r2SCAN gives BAl4As4Sb (Imm2, #44) a calculated minimum vertical band gap of 0.658 eV.

PET-OMat-S (machine-learned potential) gives NaPS2 (C2/c) a volume of 22.5 Å³ per atom.

r2SCAN gives Hf6N2O (P-31m, #162) (pressure: 7.5 GPa) (remark: without LO-TO splitting) a highest-frequency Γ mode without LO–TO splitting of 551 1/cm.

r2SCAN predicts that ZnIrBa2O6 (Fm-3m, #225) (remark: not the ground state) has a lattice constant a of 8.096 Å, a ρ of 7.864 g cm⁻³, a mean distance to the closest neighbouring atom of 2.142 Å, a shortest O nearest-neighbour distance of 1.941 Å and a longest center-to-vertex distance in the O coordination polyhedron of 2.107 Å.

HSE06 gives CdK2Br3Cl (Cm, #8) a highest zone-center phonon frequency of the computed cell of 219.6 1/cm and a K2CdBr4–K2CdCl4 mixing energy (C2/m endmembers as reference) of 2.178 meV atom⁻¹.

r²SCAN+D3(BJ) predicts that P4Te3 (R-3m) (at 1.5 GPa) has an electronic DOS in a window of about ±0.2 eV centered on the Fermi energy of 0.170 states/eV per atom.

PBEsol predicts that MnF3 (Pm-3m, #221) has a highest zone-center phonon frequency of the computed cell of 511.8 1/cm and a highest spin magnetic moment among all atomic sites of 3.453 Bohr magnetons. In the lab, MnF3 (monoclinic, C2/c) shows an ordered moment of 4 μB (for Mn, 4.2 K).

PET-MAD-S 1.6+D3(BJ) (machine-learned potential) gives ZnSiN2 (I-42d, #122) (pressure: 4.5 GPa) a Tr(κL)/3 at room temperature of 61.62 W/(m K), a basal-plane (⊥ c) lattice thermal conductivity at room temperature of 60.77 W/(m K), a lattice thermal conductivity in the c direction at room temperature of 63.33 W/(m K) and an average κL at room temperature (isotopically pure) of 66.24 W/(m K).

rev-vdW-DF2 gives MgRh3Ca2 (R-3m, #166) (remark: doubtful: the average over energy may be far from the value at the Fermi level itself, and can even change the other way) an electronic DOS in a window of about ±0.4 eV centered on the Fermi energy of 0.918 states/eV per atom.

HSE12s+SOC predicts that PtK2S2 (Immm, #71) has a calculated minimum vertical band gap of 3.166 eV.

rVV10 predicts that GeSnS3Te (P3m1, #156) (remark: without LO-TO splitting) has a highest-frequency Γ mode without LO–TO splitting of 314 1/cm.

PBEsol predicts that NbRb2CsSe3Te (Cm, #8) (+3% strain along [010], no Poisson relaxation) has a lowest optical-branch frequency at the BZ center (negative for an imaginary mode) of 26.85 1/cm.

HSE06 predicts that MnP-type PdSi (Pnma, #62) (-3.6% strain along [001], no Poisson relaxation) (remark: without LO-TO splitting) has a highest-frequency Γ mode without LO–TO splitting of 408 1/cm.

TM gives CaMnF6 (R-3) a magnetic moment per atom of 0.37 μB per atom.

PET-OMat-S (machine-learned potential) predicts that AlMn3V2 (Cmmm, #65) (uniaxial strain ∥ [100]: +1.6%) has a total energy per atom referenced to zero strain of 2.237 meV atom⁻¹ and an axial stress under uniaxial loading (tensile positive) of 3.655 GPa.

HSE06 predicts that HfZrIn (P4/nmm) has a formation enthalpy of -0.16 eV atom⁻¹.

PBEsol gives CdLi2I4 (C2/m, #12) a transverse elastic wave velocity in the polycrystal of 1.133 km/s and an elastic Debye temperature θD of 118.3 K.

HSE06 gives CuLuO2 (R-3m, #166) (+1% biaxial strain parallel to (10-10)) a volume of 14.9 Å³ per atom.

TPSS predicts that ZrCo2As2 (I4/mmm) has an electronic DOS in a window of about ±0.2 eV centered on the Fermi energy of 0.418 states/eV per atom, a spin polarization P close to the Fermi level of -13.58 % and a highest spin magnetic moment among all atomic sites of 0.618 Bohr magnetons.

r2SCAN gives Nb2Pd (P4/nmm) an intrinsic resistivity at 300 K of 22.1 μΩ-cm.

GW (G0W0@r²SCAN) predicts that cubic CaZrF6 (Fm-3m) has a calculated minimum vertical band gap of 11.16 eV.

HSE06 predicts that Li2AuCl (Fm-3m) has a calculated Eg of 1.28 eV.

rVV10 predicts that N4IBr3Cl4 (P-1) has a bulk modulus K of 9 GPa.

BEEF-vdW predicts that PbGeO4 (P21/c, #14) has a bulk modulus K of 152 GPa.